Simulation summary

When a Zn atom (bonded to 4 O; 2.41 Å from the defect) at interstitial H (charge +1; as a hydroxyl; nearest metals Zn at 2.4 Å, In at 2.5 Å, Zn at 2.8 Å, Zn at 2.9 Å and Ga at 3.2 Å) in low-density a-InGaZnO4 model with ρ = 4.75 g·cm⁻³ is calculated with r²SCAN (remark: such values missed their lab check; a learned potential made the glass; includes a lasting rearrangement of the glass), the quadrupole coupling C_Q of ⁶⁷Zn is -29.4 MHz and the field-gradient asymmetry η is 0.36.